Simulation summary

## Pd$_{3}$PtCu$_{4}$ in #229
RPA@r²SCAN results
alloy formation enthalpy from the Pm$\bar{3}$m parent compounds PdCu and PtCu: -28.66 meV per atom

## PdPtCu2 in P4/mmm
RPA@r²SCAN results
remark: doubtful: the cell and its end members may not have kept one structure
alloy formation enthalpy from the Pm$\bar{3}$m parent compounds PdCu and PtCu: -29.93 meV per atom